DFT results

[HSE06 ΔSCF on r2SCAN+rVV10 geometries] bare alpha-Al₂O₃ (0001), surface Al atom (bonded to 4 O, and to Cl of the adsorbate; 0.8 Å above the adsorbate-free surface's top heavy atom) beside reacted WOCl4 (split into Cl2OW (on Al and O) and 2 × Cl (on Al)), surface coverage 0.73 nm⁻² (remark: its lab check passed, but had no case like this; its calibration, in a metal, may not carry over; other products may be lower): BE(Al 2p3/2) relative to E_vac of the surface prior to adsorption (single-line experimental calibration) = 78.70 eV